Simulation summary

r2SCAN gives a (110)-oriented RuCuZn2 surface in Fm-3m (8.3 Å thin film) a theoretical band gap of 0.00 eV.
HSE06 predicts that Li3Hg2In3Se8 in P-4 has a theoretical band gap of 1.78 eV.
MS-B86bl gives TiTe in P4/nmm a theoretical band gap of 0.00 eV.
HSE06 gives the (100) surface of AgSn2Bi in P21/m (7.9 Å film) a theoretical band gap of 0.00 eV.